First-principles data

Pb5S2SeTe2 (space group C2), arsenic-for-sulfur substitution (site 1 of 2), sublattice concentration 1/6
functional: GGA-PBEsol
substitution energy: 1.4 eV

Pb4SeTe3 (space group P-1), indium-for-lead substitution (next to 1 Se and 5 Te), sublattice concentration 1/16
functional: r2SCAN+rVV10
substitution energy: 0.5 eV

Ba3Fe2SnO9 (space group P4/mmm), chromium-for-iron substitution, sublattice concentration 1/4
functional: HSE
substitution energy: -1.8 eV

Ni2In3 (space group P-3m1), molybdenum-for-nickel substitution, sublattice concentration 1/12
functional: r²SCAN
remark: doubtful
substitution energy: 2.2 eV

PdZrWSe6, Sb substituting for Se (site 4 of 6) in a sheet, 1 in 18
functional: HSE
remark: doubtful: the cell isn't fully relaxed
substitution energy: 0.6 eV

CaTi2O4 (space group Cmcm), Y substituting for Ca, 1 in 6
functional: PET-OMat-S (machine-learned potential)
substitution energy: -0.1 eV

Pt5Se6Te4 (space group P-3m1), Ga substituting for Pt (next to 3 Se and 3 Te), 1 in 20
functional: PET-OMat-S (machine-learned potential)
remark: doubtful: it includes the strain energy of another functional's geometry
substitution energy: 0.4 eV

phenacite-type Ge3N4, lithium-for-germanium substitution, sublattice concentration 1/18
functional: MACE-MPA-0 (machine-learned potential)
substitution energy: 3.4 eV

Sc2In3AlN6 (space group Pmm2), oxygen-for-nitrogen substitution (site 4 of 6), sublattice concentration 1/12
functional: HSE
substitution energy: -1.6 eV

Zr3AlN2 (space group P6_3/mmc), hafnium-for-zirconium substitution (6-fold site), sublattice concentration 1/24
functional: r2SCAN+SOC
remark: doubtful: it includes the strain energy of another functional's geometry
substitution energy: 0.0 eV

Ta4Nb2C3 (space group P3m1), P substituting for C (site 1 of 3), 1 in 12
functional: MACE-MPA-0 (machine-learned potential)
substitution energy: 1.6 eV

ScHfZr2N (space group P2/m), Bi substituting for Sc, 1 in 6
functional: r²SCAN
substitution energy: -0.2 eV

Au7Cu2 (space group P-31m), palladium-for-gold substitution (next to 6 Au and 6 Cu), sublattice concentration 1/21
functional: GGA-PBEsol
remark: doubtful
substitution energy: -0.4 eV

wurtz-stannite Cu2CdSiS4, niobium-for-cadmium substitution, sublattice concentration 1/4
functional: r2SCAN+rVV10
substitution energy: 1.7 eV

MnNi3Se4 (space group P-43m), arsenic-for-selenium substitution, sublattice concentration 1/16
functional: r²SCAN
substitution energy: 0.6 eV

HfTi2GeO8 (space group Cm), zirconium-for-titanium substitution (5-fold site), sublattice concentration 1/6
functional: PET-OMat-S (machine-learned potential)
substitution energy: -1.0 eV